{"compound": "stannite Cu2ZnGeS4", "space_group": "I-42m", "system": "neutral Ge vacancy, 32-atom cell", "method": "r2SCAN", "mean outward shift of the defect site's first shell of neighbours [Å]": -0.083, "largest shift of a host atom [Å]": 0.175}
{"compound": "GeSiO4", "space_group": "I-4", "system": "neutral Si vacancy (VSi), supercell size: 30 atoms", "method": "r2SCAN", "mean outward shift of the defect site's first shell of neighbours [Å]": -0.206, "largest shift of a host atom [Å]": 0.898}
{"compound": "Ti4CN3", "space_group": "Cmmm", "system": "neutral C-on-N antisite (site 1 of 2), 32-atom cell", "method": "r2SCAN", "mean outward shift of the defect site's first shell of neighbours [Å]": -0.018, "largest shift of a host atom [Å]": 0.028}
{"compound": "ScN", "space_group": "I4/mmm", "system": "neutral Sc vacancy (VSc), 32-atom simulation cell, -3% equibiaxial strain parallel to (001)", "method": "PBE", "mean outward shift of the defect site's first shell of neighbours [Å]": 0.111, "largest shift of a host atom [Å]": 0.156}
{"compound": "WMoS2Se2", "space_group": "P3m1", "system": "neutral Mo vacancy (VMo) (next to 3 S and 3 Se), supercell size: 36 atoms", "method": "PBE+D3(BJ)", "mean outward shift of the defect site's first shell of neighbours [Å]": -0.012, "largest shift of a host atom [Å]": 0.139}
{"compound": "NaLiNb2O6", "space_group": "R3", "system": "neutral Nb-on-Na antisite defect (NbNa), supercell size: 40 atoms", "method": "r2SCAN", "mean outward shift of the defect site's first shell of neighbours [Å]": -0.183, "largest shift of a host atom [Å]": 0.382}
{"compound": "HfTi2Si3C6", "space_group": "P31m", "system": "neutral Si vacancy (VSi), supercell size: 36 atoms", "method": "r2SCAN", "mean outward shift of the defect site's first shell of neighbours [Å]": 0.304, "largest shift of a host atom [Å]": 0.442}
{"compound": "Si5Ge7N16", "space_group": "P1", "system": "neutral N vacancy (VN) (site 16 of 16), supercell size: 28 atoms", "method": "PBE", "mean outward shift of the defect site's first shell of neighbours [Å]": -0.080, "largest shift of a host atom [Å]": 0.216}
{"compound": "NaAlSi2O6 jadeite", "system": "neutral Al vacancy (VAl), supercell size: 40 atoms", "method": "PBEsol", "mean outward shift of the defect site's first shell of neighbours [Å]": 0.166, "largest shift of a host atom [Å]": 0.274}
{"compound": "Cd3SeTe2", "space_group": "Pm", "system": "neutral Te-on-Se antisite (site 2 of 2), 24-atom cell", "method": "PBEsol", "mean outward shift of the defect site's first shell of neighbours [Å]": 0.115, "largest shift of a host atom [Å]": 0.130}
{"compound": "HfZr2TiO8", "space_group": "Pm", "system": "neutral O vacancy (VO) (site 5 of 8), supercell size: 24 atoms", "method": "PBE", "mean outward shift of the defect site's first shell of neighbours [Å]": -0.021, "largest shift of a host atom [Å]": 0.278}
{"compound": "YAlSi", "space_group": "Cmcm", "system": "neutral Al-on-Y antisite defect (AlY), supercell size: 36 atoms", "method": "r2SCAN", "mean outward shift of the defect site's first shell of neighbours [Å]": -0.032, "largest shift of a host atom [Å]": 0.134}
{"compound": "LiO", "space_group": "P-62m", "system": "neutral Li vacancy (VLi) (site 2 of 2), supercell size: 36 atoms", "method": "PBEsol", "mean outward shift of the defect site's first shell of neighbours [Å]": 0.093, "largest shift of a host atom [Å]": 0.145}
{"compound": "CaZrCo4Si4", "space_group": "C2/m", "system": "neutral Si vacancy (VSi) (site 1 of 2), supercell size: 30 atoms", "method": "PBEsol", "mean outward shift of the defect site's first shell of neighbours [Å]": -0.077, "largest shift of a host atom [Å]": 0.163}
{"compound": "fluorite-type PtAl2", "space_group": "Fm-3m", "system": "neutral Al vacancy (VAl), supercell size: 24 atoms", "method": "r2SCAN", "mean outward shift of the defect site's first shell of neighbours [Å]": 0.063, "largest shift of a host atom [Å]": 0.063}
{"compound": "η2-AlCu", "system": "neutral Cu-on-Al antisite defect (CuAl) (next to 5 Al and 6 Cu), supercell size: 30 atoms", "method": "PBE", "mean outward shift of the defect site's first shell of neighbours [Å]": -0.029, "largest shift of a host atom [Å]": 0.130}
{"compound": "MoTaS2Se2", "space_group": "P3m1", "system": "neutral Mo vacancy (VMo), supercell size: 24 atoms", "method": "PBE+D3(BJ)", "mean outward shift of the defect site's first shell of neighbours [Å]": 0.025, "largest shift of a host atom [Å]": 0.439}
{"compound": "GaAlP2", "space_group": "P-4m2", "system": "neutral Ga vacancy (VGa), supercell size: 32 atoms", "method": "PBEsol", "mean outward shift of the defect site's first shell of neighbours [Å]": -0.113, "largest shift of a host atom [Å]": 0.115}
{"compound": "SnGe2Si2", "space_group": "Cm", "system": "neutral Si vacancy (VSi) (next to 3 Ge and 1 Si), supercell size: 30 atoms", "method": "PBEsol", "mean outward shift of the defect site's first shell of neighbours [Å]": -0.554, "largest shift of a host atom [Å]": 1.938}
{"compound": "SiGe", "space_group": "Cm", "system": "neutral Ge vacancy (VGe) (site 2 of 3), supercell size: 32 atoms", "method": "PBEsol", "mean outward shift of the defect site's first shell of neighbours [Å]": -0.215, "largest shift of a host atom [Å]": 0.360}
{"compound": "PbGe7", "space_group": "P3m1", "system": "neutral Ge vacancy (site 2 of 7), 32-atom cell", "method": "PBEsol", "mean outward shift of the defect site's first shell of neighbours [Å]": -0.429, "largest shift of a host atom [Å]": 0.465}
{"compound": "Mg2FeClBr5", "space_group": "P3m1", "system": "neutral Mg vacancy (next to 6 Br), 36-atom cell", "method": "rVV10", "mean outward shift of the defect site's first shell of neighbours [Å]": 0.040, "largest shift of a host atom [Å]": 0.087}
{"compound": "PtPdSi2", "space_group": "Pmn21", "system": "neutral Si-on-Pt antisite defect (SiPt), (001) biaxial strain ε = +1.6% (indexed on the ordered crystal's axes), 32 atoms per cell", "method": "LDA", "mean outward shift of the defect site's first shell of neighbours [Å]": 0.014, "largest shift of a host atom [Å]": 0.162}
{"compound": "Pb3S2Se", "space_group": "P-3m1", "system": "neutral S vacancy (VS), supercell size: 24 atoms", "method": "PBEsol", "mean outward shift of the defect site's first shell of neighbours [Å]": -0.052, "largest shift of a host atom [Å]": 0.106}